Simulation summary

* HfTa2Te2 [I4mm]: r²SCAN, intrinsic part, bands filled at 300 K spin Hall conductivity in r2SCAN 59 ħ/e S/cm, spin Hall conductivity in r2SCAN with the spin along its own flow 161 ħ/e S/cm
* HgNbO2 [P-6m2]: r²SCAN, intrinsic part, bands filled at 300 K (remark: without its moments) spin Hall conductivity in r2SCAN 123 ħ/e S/cm, spin Hall conductivity in r2SCAN with the spin along its own flow 169 ħ/e S/cm
* PbPt [P63/mmc]: r²SCAN, intrinsic part, bands filled at 300 K spin Hall conductivity in r2SCAN 478 ħ/e S/cm, spin Hall conductivity in r2SCAN with the spin along its own flow 282 ħ/e S/cm
* BiNaSb [P-6m2]: r²SCAN, intrinsic part, bands filled at 300 K spin Hall conductivity in r2SCAN 331 ħ/e S/cm, spin Hall conductivity in r2SCAN with the spin along its own flow 283 ħ/e S/cm
* Bi6Sn4Te5 [P-3m1]: r²SCAN, intrinsic part, bands filled at 300 K spin Hall conductivity in r2SCAN 272 ħ/e S/cm, spin Hall conductivity in r2SCAN with the spin along its own flow 212 ħ/e S/cm
* OTa6 [P-1]: r²SCAN, intrinsic part, bands filled at 300 K spin Hall conductivity in r2SCAN -823 ħ/e S/cm, spin Hall conductivity in r2SCAN with the spin along its own flow 397 ħ/e S/cm
* Hf2N [P-3m1]: r²SCAN, intrinsic part, bands filled at 300 K spin Hall conductivity in r2SCAN -200 ħ/e S/cm, spin Hall conductivity in r2SCAN with the spin along its own flow 71 ħ/e S/cm
* OsTi2W [Fm-3m]: r²SCAN, intrinsic part, bands filled at 300 K spin Hall conductivity in r2SCAN -87 ħ/e S/cm, spin Hall conductivity in r2SCAN with the spin along its own flow 0 ħ/e S/cm
* BiSb3 [R3m]: r²SCAN, intrinsic part, bands filled at 300 K spin Hall conductivity in r2SCAN 507 ħ/e S/cm, spin Hall conductivity in r2SCAN with the spin along its own flow 230 ħ/e S/cm
* Nb2Se [P4/nmm]: r²SCAN, intrinsic part, bands filled at 300 K spin Hall conductivity in r2SCAN -390 ħ/e S/cm, spin Hall conductivity in r2SCAN with the spin along its own flow 513 ħ/e S/cm
* PaIrSn [F-43m]: r²SCAN, intrinsic part, bands filled at 300 K spin Hall conductivity in r2SCAN 15 ħ/e S/cm, spin Hall conductivity in r2SCAN with the spin along its own flow 0 ħ/e S/cm
* As5Pd4Pt16Se11 [P1]: r²SCAN, intrinsic part, bands filled at 300 K spin Hall conductivity in r2SCAN 303 ħ/e S/cm, spin Hall conductivity in r2SCAN with the spin along its own flow 541 ħ/e S/cm